{"formula": "trigonal Ta₂N", "sg": "P3̄1m, No. 162", "case": "Clᵢ, alternative low-energy configuration, Cl coordinated to 6 Ta and 8 N, 2.16 Å from the closest Ta site of the defect-free lattice", "xc": "r²SCAN", "shortest Cl-Ta distance [Å]": 2.44, "shortest Cl-N distance [Å]": 2.63}